DFT results

Task: estimate the DFT-LDA result for SrCrMn2F8 in Cmmm (remark: not the ground state).
Answer: magnetic moment 1.17 μB/atom

Task: estimate the PBEsol+D3(BJ) result for Sn₂SeSO₁₀ in C2 (remark: doubtful: it includes the strain energy of another functional's geometry).
Answer: energy of mixing from SnSO5 and SnSeO5 in the C2/c structure 4.452 meV/atom

Q: What does r2SCAN meta-GGA give for Va_Ni× (next to 3 Ag and 8 In) in PdNi₂Ag₃In₉ in P3m1 (cell size N_atoms = 45)?
A: The density of states within about 0.4 eV of the Fermi level is 0.301 states/eV per atom.

Task: estimate the r2SCAN+D3(BJ) result for Sb_S (site 5 of 5) in ordered W₀.₅Mo₀.₅S₁.₂₅Se₀.₇₅ in Cm (doped with 10% antimony) (remark: doubtful: the moment doesn't fit the electron count, so bands are partly filled on this k-mesh).
Answer: net spin moment of the cell 0.864 μB and largest spin moment on one atom 0.145 μB

Q: What does r2SCAN meta-GGA give for Cr₃Rh₄ in I4/mmm?
A: The volume is 12.8 Å³/atom.

Q: What does r2SCAN+D3(BJ) give for a 2D sheet of Hf₃TaSe₈ in P2/m (2 layers thick)?
A: The cleavage energy is 0.39 J/m2.

Q: What does DFT (PBEsol) give for Au₂Cu₂Sn in P4/mbm (remark: without LO-TO splitting)?
A: The highest zone-center phonon is 213 cm-1.

Task: estimate the DFT-LDA result for GaAl₅P₃Sb₃ in Pmm2.
Answer: computed gap between filled and empty levels 0.168 eV